1. sinoite (Si$_2$N$_2$O), substitutional P on the Si site adjacent to substitutional P on the Si site, charge state -2, C1 symmetry: HSE06 at r²SCAN's lattice minimum P-N bond distance at the defect site 1.527 angstrom